Calculated properties

Crystal, System, Functional, Remark, Initial-state O 1s binding-energy shift (relative to its element's mean in the defect-free film) [eV], Initial-state O 1s binding-energy shift (relative to the same atom without the defect) [eV]
amorphous Ga-Zn oxide (Ga:Zn = 1:2), "O atom (bonded to 1 Ga and 3 Zn; to 1 Ga and 2 Zn without the defect; 3.47 Å from the defect) at interstitial H (charge -1; as a hydroxyl; nearest metals Ga at 2.4 Å, Ga at 2.5 Å, Zn at 2.8 Å, Ga at 2.8 Å and Zn at 3.3 Å)", DFT-r2SCAN, "not checked against measurements; a learned potential made the glass; it may ionize in a larger cell; metals trap two of the electrons, and in HSE06 such forms are almost never as stable as charge +1; includes a lasting rearrangement of the glass; without the cell's charged background, about 0.2 eV higher per unit of positive charge; with the core hole its sign may differ", 0.56, 0.76
"amorphous multicomponent oxide with In, Ga and Zn cations in a mole ratio of 5:1:6", "O atom (bonded to 1 In, 1 Ga and 1 Zn; 3.00 Å from the defect) at an O vacancy (charge 0; the missing O was bonded to 3 In; nearest metals In at 1.5 Å, In at 2.2 Å, In at 2.6 Å, In at 3.5 Å and Zn at 3.5 Å)", DFT-r2SCAN, not checked against measurements; a learned potential made the glass; includes a lasting rearrangement of the glass; with the core hole its sign may differ, 0.06, 0.35
"amorphous multicomponent oxide with In, Ga and Zn cations in a mole ratio of 1:3:2", "O atom (bonded to 1 In, 2 Ga and 1 Zn; to 1 In and 2 Ga without the defect; 3.30 Å from the defect) at an O vacancy (charge +2; the missing O was bonded to 1 In and 2 Ga; nearest metals Ga at 2.4 Å, In at 2.5 Å, Ga at 2.5 Å, Zn at 2.9 Å and Zn at 3.3 Å)", DFT-r2SCAN, "not checked against measurements; a learned potential made the glass; without the cell's charged background, about 0.2 eV higher per unit of positive charge; with the core hole its sign may differ", 0.21, 0.14
a-Ga-Zn-O (cation ratio Ga:Zn = 5:1), "O atom (bonded to 2 Ga and 2 Zn; to 2 Ga and 1 Zn without the defect; 2.62 Å from the defect) at an O vacancy holding two H (charge 0; as two H on metals; the missing O was bonded to 3 Ga; nearest metals Ga at 1.7 Å, Ga at 1.9 Å, Ga at 2.1 Å, Zn at 2.9 Å and Ga at 3.0 Å)", DFT-r2SCAN, not checked against measurements; a learned potential made the glass; with the core hole its sign may differ, -0.72, -0.08